Computed values

compound, system, functional, remark, stable charge state q at E_F = E_V (amorphous Al2O3) [e], q at E_F = E_CBM of amorphous Al2O3 [e]
O interstitial near the amorphous Al2O3/amorphous SiO2 interface, "0.9 Å inside a-Al2O3 from interface 2, Al coordination number 4 (q = +2) and 4 (q = -2)", HSE06, one site in one model; shallow levels aren't counted; a charge that is stable in HSE06 wasn't tried in r2SCAN; the defect moves or rebonds away from this site, 2, -2